{"formula": "cubic ordered Sn0.125Ge0.5Si0.375", "sg": "P-43m", "xc": "HSE06", "net magnetization [Bohr magnetons per atom]": 0.0}
{"formula": "tetragonal BaPtAl4Si2", "sg": "P4/mmm", "xc": "r²SCAN", "net magnetization [Bohr magnetons per atom]": 0.0}
{"formula": "rhombohedral Sr4SnO6", "sg": "R-3c", "xc": "r²SCAN", "net magnetization [Bohr magnetons per atom]": 0.0}
{"formula": "hexagonal Na2Sr3LaCuZn4Si5", "sg": "P63mc", "xc": "r²SCAN+rVV10", "net magnetization [Bohr magnetons per atom]": 0.0}